HSEsol run on Cu2ZnGeTe4 (space group I-42m) finished: calculated direct band gap = 0.59 eV, mass density = 6.07 g/cm^3, energy relative to competing phases = -5 meV/atom; vs lab value: density = 6.067 g/cm³ (stannite, 300 K, X-ray)
hybrid DFT (HSE06) run on SrGeBr4 (space group P2/m) finished: calculated direct band gap = 3.77 eV